Computed values

We ran DFT-r2SCAN on triclinic Ta$_3$VO$_{10}$ (space group P1) and found that its harmonic mean of the directional hole effective masses is 3.908 m0 and its energy of mixing ΔE$_{mix}$ (reference states: Ta$_2$O$_5$ and V$_2$O$_5$, both in space group C2/c) is 17.72 meV per atom.
When rhombohedral KIrSe$_2$ (space group R$\bar{3}$m) is calculated with DFT-PBEsol, the harmonic mean of the directional hole effective masses is 0.796 m0, the G$_{VRH}$ is 34.15 GPa, the Young's modulus E in the Hill approximation is 86.40 GPa, the stiffness matrix element C11 is 150.7 GPa and the stiffness matrix element C12 is 44.77 GPa.
When monoclinic ordered Sr$_{0.5}$Ca$_{0.5}$CrO$_4$ (space group C2/m) is calculated with DFT-PBEsol, the harmonic mean of the directional hole effective masses is 3.097 m0 and the energy of mixing ΔE$_{mix}$ (reference states: CaCrO$_4$ and SrCrO$_4$, both in space group Imma) is 0.482 meV per atom.
When orthorhombic ordered SrSe$_{0.25}$Te$_{0.75}$ (space group Cmmm) is calculated with DFT (LDA), the harmonic mean of the directional hole effective masses is 0.380 m0.